Simulation summary

With HISS, we obtain for H at a regular Si–Si bond near the interface of SiO2 on relaxed (unstrained) Si0.25Ge0.75(001) (z = 0.7 Å into Si0.25Ge0.75, with z = 0 at interface 2) (remark: one site in one model; shallow levels aren't counted; the passivant doesn't stay bonded at the defect; the defect moves or rebonds away from this site; its rebonding leaves an atom further out short of a bond) an equilibrium trap charge state with the Fermi level at E_v of Si0.25Ge0.75 of 1 e and a stable charge state at the CBM of Si0.25Ge0.75 of -1 e.